{"compound": "surface of H2N–Si–Si(CH2)–Br dimers strained by +1.5%", "method": "Quantum ESPRESSO (PBE, equivalent core)", "N 1s BE shift [eV]": -0.24}
{"compound": "H2N–Si–Si–H dimers at +1.5% strain", "method": "VASP (PBE, half hole)", "N 1s BE shift [eV]": -0.09, "Si 2p chemical shift for the left atom [eV]": 0.64, "Si 2p binding energy shift of the right atom [eV]": 0.22}
{"compound": "NC–Si–Si–Cl dimer with S inserted into the dimer bond (+1.5% applied strain)", "method": "VASP (PBE, half hole)", "N 1s BE shift [eV]": -1.41, "Si 2p binding energy shift of the right atom [eV]": 0.95}